First-principles data

B3LYP-D4/C-PCM with 12 explicit outer waters predicts that [Bi(C₂H₇O₇P₂)(H₂O)₇]2+ in water (dodecahedral, singlet, ligand bound by 1 phosphoryl O, protonated at alcohol O and phosphoryl O ×3; ligand, in any protonation state: 1-hydroxyethane-1,1-diphosphonate) has an average distance from bismuth to the bound phosphoryl oxygen of 2.356 Å, a mean bismuth–oxygen distance for inner-sphere water ligands of 2.566 Å, a number of H-bonds donated to outer-shell waters of 12 and a number of hydrogen bonds donated to the solute by outer-shell water molecules of 6.